PBEsol predicts that cubic Mo₃Al [Pm3̄m] has a theoretical band gap of 0.0 eV. Experiment gives Mo3Al (A15, Pm-3n) a band gap of 0 eV (a metal, no gap).